Calculated properties

With r2SCAN+U, we obtain for TlCu3O4 (Fm-3m) a net spin moment of 0.00 μB/atom.
With DFT (r2SCAN), we obtain for 1T-cobalt ditelluride a ρ_calc of 7.50 g/cm3, an energy above the convex hull of competing phases of 16 meV atom⁻¹, an atomisation energy per atom of 3.24 eV atom⁻¹ and an electronic density of states at the Fermi level N(EF) of 0.46 per eV per atom. When CoTe2 (marcasite, Pnnm) is measured, the density is 8 g/cm³ (from X-ray cell) and the cohesive energy is 3.1 eV per atom (atomization enthalpy at 298 K, emf cell).
Calculations on the (10-12) surface of VTiTe2 (#194) with r2SCAN+rVV10 yield a work function of 4.12 eV.
With DFT (PBEsol), we obtain for MnP-type vanadium monoarsenide a G of 98 GPa and a Young's modulus E of 244 GPa.
With DFT (r2SCAN), we obtain for AlSbO4 (Cmmm) a G of 135 GPa and a Young's modulus E of 337 GPa.
With r2SCAN+rVV10, we obtain for the (101) surface of AlCdCuBaSe4 (#82) (remark: perhaps lowered by a distortion) a surface energy γ of 0.57 J/m^2.
With r2SCAN+rVV10, we obtain for Sc2Te2Se (#12) a net spin moment of 0.00 μB/atom.
With DFT (r2SCAN), we obtain for LaTi4Pd2 (P4/nmm) a V/N of 19.4 Å³ per atom.
With DFT (r2SCAN), we obtain for ZrGdO4 (#2) (remark: the magnetic order is undecided) a maximum local magnetic moment of 6.88 Bohr magnetons, a saturation magnetization of 0.05 T and a magnetic energy difference ΔE = E_other − EFM (lowest-energy other order) of -4 meV per magnetic atom.
Calculations on LiAgSn2F10·2H2O (#1) with DFT (r2SCAN) yield a K0 of 23 GPa.
With DFT (r2SCAN), we obtain for MoZr3N6 (#62) a V/N of 13.7 Å³ per atom.
With DFT (r2SCAN), we obtain for FeZr2 (#140) a K0 of 102 GPa.